At the MACE-MPA-0 (machine-learned potential) level, triiron silicide [Pm3̄m] shows a bulk modulus B of 173 GPa. At the PET-OMAD-S (machine-learned potential) level, Al₄N₃P [P4̄3m] shows a bulk modulus B of 158 GPa. According to r²SCAN, ordered Sn₀.₅Ge₀.₅O₂ [I4₁/a] has a bulk modulus B of 196 GPa. At the SevenNet-l3i5+D3(BJ) (machine-learned potential) level, LaBiAl₂O₆ [P4/mmm] shows a bulk modulus B of 212 GPa. At the LDA level, ordered Ga₀.₅Al₀.₅N [R3̄m] shows a bulk modulus B of 257 GPa. According to PET-OMAD-S (machine-learned potential), Ta3Al [Pm-3n] has a bulk modulus B of 169 GPa. At the PET-OMAD-S+D3(BJ) (machine-learned potential) level, ordered CsSnCl₁.₅Br₁.₅ [P4mm] shows a bulk modulus B of 24 GPa. According to r²SCAN, ordered Si₀.₅Sn₀.₅ [P3m1] has a bulk modulus B of 63 GPa. According to MACE-MPA-0 (machine-learned potential), La2RuAlO6 [Fm-3m] has a bulk modulus B of 192 GPa. At the PET-OMat-S+D3(BJ) (machine-learned potential) level, Cd₂HgTe₃ [P3m1] shows a bulk modulus B of 39 GPa. At the SevenNet-l3i5+D3(BJ) (machine-learned potential) level, ordered InTe₀.₅Se₀.₂₅S₀.₂₅ [P3m1] shows a bulk modulus B of 28 GPa. According to SevenNet-0 (machine-learned potential), NbMo3 [P-1] has a bulk modulus B of 236 GPa. According to GGA-PBE, ordered AlP₀.₆As₀.₄ [R3m] has a bulk modulus B of 76 GPa. At the AM05 level, SnO2 [P3221] shows a bulk modulus B of 13 GPa. Measurements on SnO2 (P42/mnm) find a bulk modulus of 205 GPa. According to PBE+D3(BJ), zirconium diselenide [P3̄m1] has a bulk modulus B of 36 GPa. At the GGA-PBE level, Sr2SiN2Cl2 [C2/m] shows a bulk modulus B of 38 GPa. According to MACE-MPA-0 (machine-learned potential), Mg6CdZnSe8 [C2/m] has a bulk modulus B of 62 GPa. According to r²SCAN, YSc₂InN₄ [I4/mmm] has a bulk modulus B of 191 GPa. At the PBEsol+D3(BJ) level, indium(III) arsenide [Pa3̄] shows a bulk modulus B of 61 GPa. Measurements on InAs (F-43m) find a bulk modulus of 61 GPa. At the PET-OMat-S (machine-learned potential) level, TaMoN₂ [P6̄] shows a bulk modulus B of 323 GPa. At the PET-OMat-S (machine-learned potential) level, Ti2CrMoAl12 [P4/mmm] shows a bulk modulus B of 109 GPa. According to PET-MAD-S 1.6 (machine-learned potential), BiSc₂F₉ [Cmmm] has a bulk modulus B of 81 GPa. At the GGA-PBE level, ZrRh [Pm-3m] shows a bulk modulus B of 165 GPa. At the MACE-MPA-0+D3(BJ) (machine-learned potential) level, ordered In₀.₂₅Ga₀.₇₅Se₀.₅S₀.₅ [P3m1] shows a bulk modulus B of 36 GPa. According to LDA, trigonal Te [P3121] has a bulk modulus B of 44 GPa. In experiments on it, the bulk modulus is 24 GPa. According to GGA-PBE, wurtzite aluminum arsenide has a bulk modulus B of 67 GPa. In experiments on AlAs (zincblende, F-43m), the bulk modulus is 77 GPa. According to rev-vdW-DF2, fcc copper (remark: doubtful) has a bulk modulus B of 161 GPa. When it is measured, the bulk modulus is 137 GPa (fcc, 298 K). At the GGA-PBEsol level, InAl₂AsP₂ [Cm] shows a bulk modulus B of 75 GPa. At the GGA-PBE level, SnSi3 [P3m1] (on the lattice of GeSi3) shows a bulk modulus B of 113 GPa. At the SevenNet-0 (machine-learned potential) level, Sr₃Hf₂NbO₉ [P3̄m1] shows a bulk modulus B of 157 GPa. According to PET-OMat-S (machine-learned potential), HfTi₃CN₃ [Amm2] has a bulk modulus B of 253 GPa. At the GGA-PBE level, rock salt scandium monosulfide [Fm3̄m] shows a bulk modulus B of 100 GPa.